[r2SCAN+rVV10] a free-standing (110) film of 6 cation layers cut from tetragonal (P42/nmc) ZrO2, indexed on a 3.6 × 3.6 × 5.2 Å cell, bare (remark: not checked against measurements; it may have no barrier to the lower form; only metastable; the k-mesh can miss a band edge): electron affinity measured from the bulk E_C to the mean of the two surface vacuum levels = 3.51 eV